First-principles data

r2SCAN predicts that a (110) film of MoNi2Zn (about 7 Å thick, with Ti for the outermost Mo) has a near-Fermi-level density of states (DOS, window half-width ≈ 0.2 eV) of 0.772 states/eV per atom.